DFT results

PBEsol ΔSCF on r2SCAN+rVV10 geometries predicts that a Cl atom (in Cl3Si; bonded to Si; one of 3 alike) of the adsorbed product of the step SiCl3* → SiCl2* + Cl* (earlier: Si2Cl6 dissociates at its bond to SiCl3; SiCl3 = trichlorosilyl) on beta-Si3N4 (0001) (clean surface) (surface coverage 0.67 nm⁻²) (remark: not checked against measurements; the surface is metastable, as it has a lower form; the product may have lower forms) has a core-level Cl 2p3/2 binding-energy shift (relative to Cl bonded to Si in gaseous Si2Cl6) of -1.83 eV. r²SCAN predicts that an In atom (bonded to 6 O at 2.10 to 2.36 Å) in a-InZnO (In:Zn = 1:3) (pristine structure from quench run 7) (remark: such values missed their lab check, which had only other elements; a learned potential made the glass) has a quadrupole coupling C_Q of ¹¹⁵In of -178 MHz and a field-gradient asymmetry η of 0.62.